Formula  Method  Remark  Result
interface between WB2 and O-terminated diamond(001)  r²SCAN with HSE06 band edges  this method failed its lab check  electron barrier 3.01 eV; hole barrier 2.29 eV
cubic ScPt3(110)/cubic AlP(110) interface  r²SCAN+rVV10  -  shortest distance across 2.24 Å; interface dipole 0.09 eV